| Crystal | Symmetry | Case | Method | Remark | Result |
|---|---|---|---|---|---|
| BCl3* → BCl2* + Cl* on Mo(321) precovered with 23.4 B/nm² | - | 1.11 nm² cell | harmonic transition-state theory on RPBE//rev-vdW-DF2 | the surface itself rearranges; the layer rearranges into a lower form than its reference; an adsorbed state may be short-lived; the layer has a lower arrangement that the search missed; the saddle has no imaginary mode on a rigid slab; counts from the reactant's rearranged layer; the reactant is unbound in this method, so this means little | log₁₀ of the forward rate constant kf (s⁻¹) at 200 °C 12.1; log₁₀ of the forward rate constant kf (s⁻¹) at 300 °C 12.2; log₁₀ of the forward rate constant kf (s⁻¹) at 400 °C 12.2 |
| RuAl | Pm-3m | dissolved Mo, rich limits set by the pure elements or spontaneous vacancies, ignoring other compounds | optB86b-vdW on r²SCAN geometries | the same calculation in r2SCAN missed its lab check; this route is in doubt | activation energy for Ru-vacancy-mediated diffusion at equilibrium under Ru-rich conditions, referenced to the most stable site 5.61 eV; Q (V_Al mechanism, equilibrium, Ru-rich, from the most stable site) 6.30 eV; Q (V_Ru mechanism, equilibrium, Al-rich, from the most stable site) 2.55 eV; activation energy for Al-vacancy-mediated diffusion at equilibrium under Al-rich conditions, referenced to the most stable site 8.27 eV |
| Pt (platinum) | Fm-3m | free-standing (110) slab, 3.05 nm thick,, 22 atomic layers | r²SCAN on rescaled PBEsol geometries | not checked against measurements | E − E_bulk per atom at 0 K 0.129 eV atom⁻¹; excess energy per unit nominal surface area at 0 K 2.07 J m-2 |
| P substituting for Rh at the Σ3 (112)[1-10] symmetric tilt grain boundary in RhAl with the CsCl structure | - | most stable site, one solute atom per 0.87 nm² | r2SCAN | - | distance from the P solute to the nearest Rh atom 2.31 angstrom; distance from the P solute to the nearest Al atom 2.57 angstrom; P solute charge from Bader analysis -1.33 e; Voronoi volume VV of solute P 14.1 Å³ |